DFT results

Formula  Space group  Case  Functional  Remark  Result
monoclinic HfO2  P21/c  (S_O + Cu_i) complex, charge 0, spin 1/2, on the O site with 3 Hf at a mean 2.08 Å, about C1 symmetry, nucleus: Hf with 7 O at 2.03 to 2.29 Å, 4.4 Å from the atom with the most spin  HSE  this charge is never the stable one  spin density integrated over the atom's Voronoi cell 0.018 electrons; s-orbital spin population in the atom's PAW sphere 0.001 electrons; atomic p spin population ρ_p (PAW sphere) 0.001 electrons; d-projected spin magnetization within the atom's PAW sphere 0.017 electrons
c-Si  -  (Sn_Si + Cu_i) complex, charge 0, spin 1/2, about C2v symmetry, nucleus: Si with 4 Si at 2.36 to 2.39 Å and 1 Cu at 2.44 Å, 2.44 Å from the atom with the most spin, mean of 2 alike  PBEsol on HSE06 geometries  probably depends on the cell's size  spin density integrated over the atom's Voronoi cell 0.018 electrons